- Al<sub>2</sub>AsSb (P-4m2), ordered P222 structure: WC (remark: doubtful: it includes the strain energy of another functional's geometry) total-energy difference E − E(ordered P-4m2) -0.001 meV/atom
- TiSi<sub>3</sub>O<sub>8</sub> (I-42d), ordered I212121 structure: PBEsol total-energy difference E − E(ordered P-4m2) -12.74 meV/atom
- CuPt-ordered AlGaAs<sub>2</sub>: LDA (remark: doubtful: it includes the strain energy of another functional's geometry) total-energy difference E − E(ordered P-4m2) -1.235 meV/atom
- GaAlN<sub>2</sub> (Ima2): r2SCAN (remark: doubtful: it includes the strain energy of another functional's geometry) total-energy difference E − E(ordered P-4m2) 2.956 meV/atom
- RbYCdN<sub>2</sub> (Pm): LDA (remark: doubtful: it includes the strain energy of another functional's geometry) total-energy difference E − E(ordered P-4m2) 71.21 meV/atom
- InGaSb<sub>2</sub> (Ima2): PBEsol+D3 total-energy difference E − E(ordered P-4m2) 3.232 meV/atom
- HfZr<sub>3</sub>O<sub>8</sub> (C2/c): revPBE (remark: doubtful: it includes the strain energy of another functional's geometry) total-energy difference E − E(ordered P-4m2) 0.009 meV/atom
- CuPt-ordered Ga<sub>2</sub>PAs: GFN1-xTB (tight binding) total-energy difference E − E(ordered P-4m2) 3.197 meV/atom